## NbTi2Si2C5 [P3m1], Ga substituting for Si (site 1 of 2), 1 in 8
HSE06 results
substitutional energy: 0.72 eV

## (10-10) Sc4RhPd2Ga surface [R-3m], 6.7 Å thick
HISS results
density of states N(E) averaged over approximately E_F ± 0.2 eV: 0.548 states/eV per atom